Computed values

Formula & System & Theory & Remark & Result \\
\hline
single Co interstitial in amorphous SiO$_{2}$ containing one OH group for every six Si atoms & lowest-energy site per supercell, averaged over supercells & r2SCAN+rVV10 on r2SCAN geometries & not checked against measurements; the glass is a bond-switching model; charge or spin leaves the guest in some cells; inside a band & transition level ε(+3/+2) measured from the VBM -1.39 eV \\
rhombohedral LaAlO$_{3}$ & Mn incorporated on the Al sublattice (MnAl), total spin moment of 3 μB in the +1 charge state and 4 μB in the 0 charge state & HSE06 & - & transition level ε(+1/0) measured from the VBM 2.54 eV; donor ionization energy (+1/0) 2.93 eV \\